Compound, Space group, Case, Method, Remark, Result
orthorhombic Al2B3N5, Imm2, "+2% biaxial strain in the (001) plane, other dimensions held", PET-OMAD-S+D3(BJ) (machine-learned potential), -, energy relative to the unstrained structure 11.59 meV/atom; mean biaxial stress (tension positive) 12.04 GPa
orthorhombic BaCa2ZnO4, Cmmm, -, PBEsol+U, -, hole eff. mass (directional harmonic avg.) 0.857 m₀
ZrTi5Ga2N2, Amm2, -, PET-MAD-S 1.6 (machine-learned potential), -, bulk modulus K 133 GPa
monoclinic ordered GeS1.25Se0.75, Pm, on the lattice of Pt4S5Se3, r²SCAN+D3(BJ), -, lowest zone-center optical phonon frequency (negative if imaginary) 48.91 cm-1
K2Mg3GeP4, C222, -, PET-MAD-S 1.6 (machine-learned potential), -, elastic Debye temperature θD 286.8 K
monoclinic Cu2ZnY2Se5, Cm, -, r²SCAN+SOC, doubtful, hole eff. mass (directional harmonic avg.) 1.185 m₀
orthorhombic Cd3Ag, Cmmm, -, HISS, -, lowest zone-center optical phonon frequency (negative if imaginary) 49.20 cm-1
Ga2Al3P2Sb3, R3m, -, PET-OMAD-S (machine-learned potential), without LO-TO splitting, ω_max(Γ) 365 cm-1
La2Pd2PAsO2, P4mm, -, PBEsol, -, atomic volume 17.7 Å3/atom
orthorhombic ScAl2N3, Cmc2_1, -, r²SCAN, -, "lowest zone-center optical phonon frequency (negative if imaginary) 115.7 cm-1; lattice thermal conductivity (κxx + κyy + κzz)/3 at 300 K 64.05 W/m-K; mean phonon thermal conductivity κph at 300 K, excluding phonon-isotope scattering 64.08 W/m-K"
tetragonal ordered Cd0.25Zn0.75Te, P-4m2, +0.8% biaxial strain in the (001) plane, PBEsol, -, lowest zone-center optical phonon frequency (negative if imaginary) 37.31 cm-1
triclinic Bi2Sb4O8S, P-1, -, AM05, -, electron band mass 0.57 m₀